Computed values

amorphous InGaZnO4, O atom (neighbours Zn at 1.92 Å (which has 5 O), Zn at 2.00 Å (4 O), In at 2.09 Å (6 O), In at 2.51 Å (6 O); 2.52 Å from the defect) at interstitial H (charge 0; as H on metal; nearest metals Zn at 1.7 Å, In at 2.1 Å, In at 2.7 Å, In at 3.1 Å and Ga at 3.3 Å) by r2SCAN (remark: a learned potential made the glass; the structure isn't a minimum in HSE06; this form is never the stable one in HSE06) => oxygen-17 isotropic hyperfine coupling (HFC) -31.7 MHz, ¹⁷O hyperfine principal value (smallest in magnitude) -14.6 MHz, ¹⁷O HFC tensor principal value of intermediate magnitude -14.7 MHz, oxygen-17 principal hyperfine parameter A of largest magnitude -65.9 MHz
Si4O5N2 on Si(001), Si atom (bonded to 2 N at 1.63 to 1.76 Å and 2 O at 1.67 to 1.68 Å; 1.6 Å from the defect's centre; 2.8 Å into the amorphous Si4O5N2 from the interface) at an N dangling bond (backed by two Si) (charge -1; 3.8 Å into the amorphous Si4O5N2 from the interface) in a stack by PBEsol ΔSCF on HSE06 geometries (remark: atoms' shifts narrowly missed their lab check; one small model of the interface; the frozen core made Si's shifts 12% too large in test molecules) => XPS binding-energy shift of Si 2p from the same atom's defect-free value -1.54 eV, Si 2p initial-state shift referenced to the same atom without the defect -1.46 eV, screening part of the defect-induced Si 2p core-level shift (same atom, with vs. without the defect) -0.08 eV